As$_{5}$H$_{3}$S$_{4}$ (space group P1) was studied in DD-RSH-CAM with spin-orbit coupling, where its computed energy by which the lowest direct gap exceeds the band gap with the DD-RSH-CAM functional equals 0.27 eV.

orthorhombic ZnSiN2 (space group Pna21) was studied in DD-RSH-CAM with spin-orbit coupling, where its computed energy by which the lowest direct gap exceeds the band gap with the DD-RSH-CAM functional equals 0.37 eV.

Ag$_{2}$SrSiSe$_{4}$ (space group I222) was studied in DD-RSH-CAM with spin-orbit coupling, where its computed energy by which the lowest direct gap exceeds the band gap with the DD-RSH-CAM functional equals 0.30 eV.

Within DD-RSH-CAM with spin-orbit coupling, Bi$_{2}$Ca$_{6}$S$_{9}$ (space group C2/c) is found to have a computed energy by which the lowest direct gap exceeds the band gap with the DD-RSH-CAM functional of 0.04 eV.